Simulation summary

- F-terminated amorphous HfO₂ (6.7 F nm⁻²), reaction MoCl5 → MoCl4* + Cl* at a full inhibitor layer of (dimethylamino)trimethylsilane (bound by SiMe3(NMe2) + F* → C2H6N* + SiC3H9F; 2.5 per nm²), 1.19 nm² cell: r2SCAN+rVV10 (remark: not checked against measurements; a surface atom is drawn up, over an unknown barrier; one patch of a glass that a learned potential made; the slab has a lower form) reaction energy before product desorption, relative to the separated reactants -1.47 eV